First-principles data

| crystal | space group | theory | elastic stiffness constant C11 [GPa] | elastic stiffness constant C12 [GPa] | elastic stiffness constant C13 [GPa] | elastic stiffness constant C33 [GPa] | elastic stiffness constant C44 [GPa] | elastic stiffness constant C66 [GPa] |
|---|---|---|---|---|---|---|---|---|
| La4Sb2O | I4/mmm | r²SCAN+rVV10 | 141 | 50.3 | 43.9 | 90.6 | 23.5 | 43.4 |